Calculated properties

At the phonons alone in r2SCAN, at 300 K level, CuTcSc2 [No. 123] shows a r2SCAN electron mean free path at 300 K, including any spin-orbit correction of 7.3 nm and a ρph(300 K) from r2SCAN with any SOC correction of 17.69 uOhm cm.

At the phonons alone in r2SCAN, at 300 K level, GaZn2Nb [No. 63] shows a r2SCAN electron mean free path at 300 K, including any spin-orbit correction of 13.1 nm and an intrinsic (phonon-limited) resistivity ρ at 300 K of 27.11 uOhm cm.

According to the Boltzmann equation for a metal (on r2SCAN's electron-phonon coupling, with PBEsol's spin-orbit correction), In4As3Te [I-42m] has a r2SCAN electron mean free path at 300 K, including any spin-orbit correction of 7.4 nm, a ρph(300 K) from r2SCAN with any SOC correction of 41.94 uOhm cm, a r2SCAN resistivity of a square wire of width 8 nm at 300 K, including any spin-orbit correction of 72.2 uOhm cm, a Drude relaxation time at 300 K of 9.5 fs, a r2SCAN electrical resistivity anisotropy ratio (max/min, including any SOC correction) of 1.27 and a ρph(300 K) along the best-conducting direction (r2SCAN, SOC-corrected where applicable) of 38.99 uOhm cm.

According to phonons alone in r2SCAN, at 300 K, Ru3Ti2Sc [No. 164] has a r2SCAN electron mean free path at 300 K, including any spin-orbit correction of 34.4 nm and an intrinsic (phonon-limited) resistivity ρ at 300 K of 4.21 uOhm cm.

According to phonons alone in r2SCAN, at 300 K, Nb3P [I-4] has a r2SCAN electron mean free path at 300 K, including any spin-orbit correction of 1.3 nm and an intrinsic (phonon-limited) resistivity ρ at 300 K of 260.82 uOhm cm.

At the the Boltzmann equation for a metal (on r2SCAN's electron-phonon coupling, with PBEsol's spin-orbit correction) level, Bi3Sr7O2 [No. 139] shows a r2SCAN electron mean free path at 300 K, including any spin-orbit correction of 6.6 nm, a ρph(300 K) from r2SCAN with any SOC correction of 107.18 uOhm cm, a r2SCAN resistivity of a square wire of width 8 nm at 300 K, including any spin-orbit correction of 133.6 uOhm cm, an electron transport relaxation time τtr at 300 K (Drude model, r2SCAN, incl. any SOC correction) of 13.1 fs, a ρ_max/ρ_min over crystal directions of 2.63 and a smallest principal value of the phonon-limited resistivity tensor at 300 K of 85.02 uOhm cm.

At the phonons alone in r2SCAN, at 300 K level, Ba4O3 [R-3m] shows a r2SCAN electron mean free path at 300 K, including any spin-orbit correction of 4.3 nm and an intrinsic (phonon-limited) resistivity ρ at 300 K of 82.96 uOhm cm.

At the the Boltzmann equation for a metal (on r2SCAN's electron-phonon coupling, with PBEsol's spin-orbit correction) level, LuBiO2 [R-3m] shows a r2SCAN electron mean free path at 300 K, including any spin-orbit correction of 5.7 nm, a ρph(300 K) from r2SCAN with any SOC correction of 54.09 uOhm cm, a r2SCAN resistivity of a square wire of width 8 nm at 300 K, including any spin-orbit correction of 46.9 uOhm cm, an electron transport relaxation time τtr at 300 K (Drude model, r2SCAN, incl. any SOC correction) of 3.5 fs, a ρ_max/ρ_min over crystal directions of 43.71 and a smallest principal value of the phonon-limited resistivity tensor at 300 K of 36.47 uOhm cm.

As measured, Mo (Im-3m) has a resistivity of 5.2 μΩ cm (bcc, 273 K). According to phonons alone in r2SCAN, at 300 K, Mo [No. 229] has a r2SCAN electron mean free path at 300 K, including any spin-orbit correction of 13.1 nm and an intrinsic (phonon-limited) resistivity ρ at 300 K of 5.46 uOhm cm.

At the phonons alone in r2SCAN, at 300 K level, NbSiB [No. 47] shows a r2SCAN electron mean free path at 300 K, including any spin-orbit correction of 14.7 nm and a ρph(300 K) from r2SCAN with any SOC correction of 17.24 uOhm cm.

According to phonons alone in r2SCAN, at 300 K, PdLi2Si [No. 166] has a r2SCAN electron mean free path at 300 K, including any spin-orbit correction of 8.0 nm and an intrinsic (phonon-limited) resistivity ρ at 300 K of 13.85 uOhm cm.

At the phonons alone in r2SCAN, at 300 K level, AlBe6CuLi [No. 160] shows a r2SCAN electron mean free path at 300 K, including any spin-orbit correction of 12.0 nm and an intrinsic (phonon-limited) resistivity ρ at 300 K of 16.50 uOhm cm.

According to phonons alone in r2SCAN, at 300 K, Ru4AlGe3 [P4/mmm] has a r2SCAN electron mean free path at 300 K, including any spin-orbit correction of 18.0 nm and an intrinsic (phonon-limited) resistivity ρ at 300 K of 7.80 uOhm cm.

According to the Boltzmann equation for a metal (on r2SCAN's electron-phonon coupling, with PBEsol's spin-orbit correction), SnRh [No. 198] has a r2SCAN electron mean free path at 300 K, including any spin-orbit correction of 11.3 nm, a ρph(300 K) from r2SCAN with any SOC correction of 51.23 uOhm cm, a r2SCAN resistivity of a square wire of width 8 nm at 300 K, including any spin-orbit correction of 112.6 uOhm cm, a Drude relaxation time at 300 K of 29.1 fs, a r2SCAN electrical resistivity anisotropy ratio (max/min, including any SOC correction) of 1.00 and a ρph(300 K) along the best-conducting direction (r2SCAN, SOC-corrected where applicable) of 51.23 uOhm cm.

According to phonons alone in r2SCAN, at 300 K, TiScN2 [No. 12] has a r2SCAN electron mean free path at 300 K, including any spin-orbit correction of 7.0 nm and an intrinsic (phonon-limited) resistivity ρ at 300 K of 18.44 uOhm cm.

At the phonons alone in r2SCAN, at 300 K level, Y6C2O2N [C2/m] shows a r2SCAN electron mean free path at 300 K, including any spin-orbit correction of 9.4 nm and an intrinsic (phonon-limited) resistivity ρ at 300 K of 35.00 uOhm cm.